Computed values

At the r2SCAN + T-matrix and Boltzmann transport level, Fe_Si in beta-Si3N4 (charge state -1, 5 unpaired electrons, free-carrier scattering neglected, defect concentration 1 × 10²⁰ cm⁻³, directionally averaged) (remark: this method missed its lab check on dopants that give free carriers; the defect's scattering is probably a little low; leaves out scattering by the defect's spin or reorientation; this method makes the pure crystal's conductivity far too high) shows an excess thermal resistivity at 300 K of 5.7 m K/kW.